1. Ru2ZnSi (Cmcm): r²SCAN absorption of a small sphere in water (400 to 700 nm) 16 μm²/μm³, absorption of a small sphere in water (700 to 1350 nm) 4.8 μm²/μm³
2. SrIr2Ga2 (Fddd): r²SCAN shear modulus 38.5 GPa, Young's modulus 102 GPa, Poisson ratio 0.33, density 9.94 g/cm³, hydrostatic bulk modulus 94.8 GPa, universal anisotropy index 0.42
3. SrMgVF6 (P-31c): r2SCAN+U mean Bader basin volume (Sr) 17.6 Å³, mean Bader basin volume (Mg) 4.4 Å³, mean Bader basin volume (V) 10.6 Å³, mean Bader basin volume (F) 15.9 Å³
4. C9H14CdKN3O10 (P-1): r2SCAN+rVV10 elastic constant (C45) 2.2 GPa, elastic constant (C46) 1.0 GPa, elastic constant (C56) 6.0 GPa
5. Au2ZnSn (P21/m): r²SCAN colour CIELAB (L*) 91, colour CIELAB (a*) 0.00, colour CIELAB (b*) 4, colour CIELAB (C*) 4
6. TiNi4Pt (P6/mmm): r²SCAN interband ε2 (3 eV) 21, interband ε2 (5 eV) 11
7. Sr3TeO6 (R-3): r²SCAN shear modulus 37.2 GPa, Young's modulus 98.9 GPa, Poisson ratio 0.33, density 4.98 g/cm³, hydrostatic bulk modulus 96.9 GPa, universal anisotropy index 0.26
8. Li4FeSbPo2O12 (P1): r²SCAN mean electron mass 0.76 electron masses
9. Mo2AlB2 (P4/mbm): r²SCAN absorption of a small sphere in water (400 to 700 nm) 6.7 μm²/μm³, absorption of a small sphere in water (700 to 1350 nm) 5.0 μm²/μm³
10. Th2Al (I4/mcm): r²SCAN computed band gap with spin-orbit coupling 0.00 eV [experimental value: band gap = 0 eV (C16 (Al2Cu type), a metal, no gap)]
11. Sr2ScAg3Sb4 (P-4m2): r2SCAN+rVV10 unscreened plasma energy of free electrons 4.21 eV, least unscreened plasma energy over polarisations 0.74 eV, lowest plasmon 11.96 eV, sunlight absorbed by an opaque piece 52 %, daylight through a 10 nm film 36 %, width of hyperbolic range 0.86 eV
12. BaTiS4 (C2/c): r2SCAN+rVV10 electron density of states mass 6.1 m_e, effective density of conduction states at 300 K 3.8e+20 per cm³, distance to the next conduction band 0.01 eV, hole mass 1.3 m_e, hole density of states mass 3.0 m_e, effective density of valence states at 300 K 1.3e+20 per cm³